compound & space group & case & method & E_form at the VBM (q = +3) [eV] & E_form at the VBM (q = +2) [eV] \\
\hline
SrMoN3 & P1 & Si on N's site, site 1a at 0.65 0.38 0.68, in equilibrium with the phases into which the crystal would decompose & r2SCAN with HSE06 band edges & 1.17 & 1.94 \\